1. layered hexagonal BeO doped with 41.7 cat% Mg, held flat, zero pressure, one Be28Mg20O48 SQS: DFT-LDA (remark: not checked against measurements) cell parameter a 3.043 angstrom, c 4.289 angstrom
2. perovskite-phase BaZrO3 with 1 indium and 1 tantalum co-substituted for zirconium in every 8 formula units, most favorable arrangement found, cell and ions relaxed, space group P-1, referred to pseudo-cubic axes a ≤ b ≤ c: r2SCAN+rVV10 (remark: not checked against measurements; its symmetry isn't settled) lattice parameter along the a axis 4.178 angstrom, cell length b 4.178 angstrom, lattice constant c 4.192 angstrom, formula-unit volume 73.17 Å3, mean metal–anion–metal bridging angle between octahedra 178.8 degrees
3. layered hexagonal BeO doped with 25 cat% Mg, held flat, zero pressure, one Be36Mg12O48 SQS: DFT (PBEsol) (remark: not checked against measurements) cell parameter a 2.888 angstrom, c 4.618 angstrom
4. layered hexagonal AlN co-doped with 8.33 cat% Mg and 8.33 cat% Si, held flat, +3% biaxial strain relative to the wurtzite phase's (0001) plane, one Al40Mg4Si4N48 SQS cell: r2SCAN meta-GGA (remark: not checked against measurements) cell parameter a 3.206 angstrom, c 4.259 angstrom
5. Ca-Ge co-doped wurtzite GaN with 12.5% Ca and 12.5% Ge on the cation sites, zero pressure, one Ga36Ca6Ge6N48 SQS: r2SCAN meta-GGA (remark: not checked against measurements) cell parameter a 3.254 angstrom, c 5.253 angstrom
6. perovskite-phase SrZrO3 with 1 lanthanum and 1 lithium co-substituted for strontium in every 8 formula units, most stable configuration found, stress-free, Pm symmetry, pseudocubic setting (a ≤ b ≤ c): DFT (PBEsol) (remark: not checked against measurements) lattice parameter along the a axis 4.069 angstrom, cell length b 4.076 angstrom, lattice constant c 4.081 angstrom, formula-unit volume 67.66 Å3, mean metal–anion–metal bridging angle between octahedra 152.9 degrees, largest absolute difference between a cell angle and 90° 0.9 degrees
7. polar orthorhombic (Pca21) ZrO2 with Ge on 6.25% of the cation sites and Ti on 6.25% of the cation sites, stress-free, one quasi-random Zr28Ge2Ti2O64 cell: r2SCAN+rVV10 (remark: not checked against measurements; the polar phase is strongly distorted) cell parameter a 5.315 angstrom, b-axis length 5.026 angstrom, c 5.065 angstrom
8. NaCl-type GaN with 8.33% Li and 16.7% Hf substitution on the cation sublattice, zero pressure, one Ga36Hf8Li4N48 SQS: r2SCAN+rVV10 (remark: not checked against measurements) cell parameter a 4.296 angstrom
9. layered hexagonal (held flat) GaN with Dy on 4.17% of the cation sites, stress-free, one quasi-random Ga46Dy2N48 cell: r2SCAN meta-GGA (remark: not checked against measurements) cell parameter a 3.333 angstrom, c 4.754 angstrom
10. NaCl-type GaN with 8.33% Zn and 8.33% Sn substitution on the cation sublattice, zero pressure, one Ga40Zn4Sn4N48 SQS: DFT-LDA (remark: not checked against measurements) cell parameter a 4.228 angstrom
11. Ca-Nb co-doped wurtzite GaN with 25% Ca and 12.5% Nb on the cation sites, zero pressure, one Ga30Ca12Nb6N48 SQS: DFT (PBEsol) (remark: not checked against measurements) cell parameter a 3.358 angstrom, c 5.395 angstrom
12. halite-structure MgO with 2 Zr plus 4 Li on the Mg sublattice, 16 formula units per cell, most favorable arrangement found, cell and ions relaxed, space group C2/m, referred to pseudo-cubic axes a ≤ b ≤ c: DFT-LDA (remark: not checked against measurements) lattice parameter along the a axis 4.202 angstrom, cell length b 4.210 angstrom, lattice constant c 4.210 angstrom, formula-unit volume 18.62 Å3, largest absolute difference between a cell angle and 90° 0.2 degrees
13. AlN, layered hexagonal, buckling suppressed by constraint, Si dopant on 6.25% and compensating V_cation on 2.08% of cation sites, +2% biaxial strain relative to the wurtzite phase's (0001) plane, one Al44Si3N48 SQS cell: r2SCAN meta-GGA (remark: not checked against measurements) cell parameter a 3.160 angstrom, c 4.316 angstrom
14. layered hexagonal (held flat) Zn0.67Mg0.33O with In on 12.5% of the cation sites and compensating vacancies on 6.25% of the cation sites, stress-free, one quasi-random Zn23Mg16In6O48 cell: DFT (PBEsol) (remark: not checked against measurements) cell parameter a 3.497 angstrom, c 4.395 angstrom
15. rs-Al0.75Sc0.25N doped with 2.08 cation% Hf and 2.08 anion% C, zero pressure, one Al35Sc12HfCN47 SQS: r2SCAN meta-GGA (remark: not checked against measurements) cell parameter a 4.194 angstrom
16. layered hexagonal AlN co-doped with 8.33 cat% Mg and 8.33 cat% Ti, held flat, -2% biaxial strain relative to the wurtzite phase's (0001) plane, one Al40Mg4Ti4N48 SQS cell: r2SCAN meta-GGA (remark: not checked against measurements) cell parameter a 3.088 angstrom, c 4.539 angstrom
17. La/Na co-substituted Sr5Ti4O13 (Ruddlesden-Popper phase, 2 La and 2 Na replacing Sr in 2 f.u.), lowest-energy arrangement found, stress-free, space group P1, axes of the ideal Ruddlesden-Popper cell with a ≤ b: DFT-LDA (remark: not checked against measurements) lattice parameter along the a axis 3.823 angstrom, cell length b 3.827 angstrom, lattice constant c 35.592 angstrom, formula-unit volume 260.38 Å3, mean metal–anion–metal bridging angle between octahedra 166.6 degrees, largest absolute difference between a cell angle and 90° 0.1 degrees
18. polar orthorhombic ZrO2 (space group Pca2_1) with 6.25% of the cations replaced by Ba and 12.5% by Nb, zero pressure, one Zr26Nb4Ba2O64 SQS: r2SCAN meta-GGA (remark: not checked against measurements) cell parameter a 5.329 angstrom, b-axis length 5.112 angstrom, c 5.122 angstrom
19. wurtzite ZnO alloyed with Be at 8.33% of the cation sites, (0001) film, in-plane biaxial strain +3%, a single quasi-random Zn44Be4O48 configuration: r2SCAN+rVV10 (remark: not checked against measurements) cell parameter a 3.274 angstrom, c 4.959 angstrom
20. Al0.75Sc0.25N, layered hexagonal, buckling suppressed by constraint, Si dopant on 6.25% and compensating V_cation on 2.08% of cation sites, +2% biaxial strain relative to the wurtzite phase's (0001) plane, one Al32Sc12Si3N48 SQS cell: DFT-LDA (remark: not checked against measurements) cell parameter a 3.258 angstrom, c 4.328 angstrom
21. NaCl-type AlN with 16.7% Be and 16.7% Ge substitution on the cation sublattice, zero pressure, one Al32Be8Ge8N48 SQS: DFT-LDA (remark: not checked against measurements) cell parameter a 4.010 angstrom
22. KTaO3 crystallized in a perovskite lattice, (111) film at 0% biaxial strain, space group Pm-3m, pseudocubic axes a ≤ b ≤ c: DFT (PBEsol) (remark: not checked against measurements) lattice parameter along the a axis 3.987 angstrom, cell length b 3.987 angstrom, lattice constant c 3.987 angstrom, formula-unit volume 63.36 Å3, mean metal–anion–metal bridging angle between octahedra 180.0 degrees
23. NaCl-type AlN with 8.33% Sr and 8.33% Hf substitution on the cation sublattice, zero pressure, one Al40Sr4Hf4N48 SQS: DFT (PBEsol) (remark: not checked against measurements) cell parameter a 4.232 angstrom
24. polar orthorhombic (Pca21) Hf0.5Zr0.5O2 with La on 3.12% of the cation sites and P on 3.12% of the cation sites, stress-free, one quasi-random Hf15Zr15LaPO64 cell: DFT-LDA (remark: not checked against measurements) cell parameter a 5.215 angstrom, b-axis length 5.009 angstrom, c 5.051 angstrom